compound	space group	case	method	remark	result
α-Al₂O₃	-	Zn dopant on an Al site (Zn_Al), charge +1, spin 1, about C3 symmetry, nucleus: O with 3 Al at 1.90 to 1.99 Å and 1 Zn at 2.08 Å, with the most spin, mean of 3 alike	HSE06 hybrid DFT	-	isotropic ¹⁷O hyperfine coupling a -15.8 MHz; axial ¹⁷O hyperfine coupling b (A∥ = a + 2b) -29.3 MHz; quadrupole coupling eQVzz/h of ¹⁷O -6.49 MHz; field-gradient asymmetry η 0.42; net spin on the atom (in its Voronoi cell) 0.355 electrons; net s spin on the atom (in its PAW sphere) 0.007 electrons
α-quartz SiO₂	P3₂21	Ge–Al defect pair (Ge_Si–Al_Si), charge 0, spin 1/2, about C1 symmetry, nucleus: O with 1 Ge at 1.80 Å and 1 Al at 1.84 Å, with the most spin	PBEsol on HSE06 geometries	HSE06, which gave the structure, may spread the hole too far	isotropic ¹⁷O hyperfine coupling a -16.1 MHz; axial ¹⁷O hyperfine coupling b (A∥ = a + 2b) -71.5 MHz; quadrupole coupling eQVzz/h of ¹⁷O -5.31 MHz; net spin on the atom (in its Voronoi cell) 0.484 electrons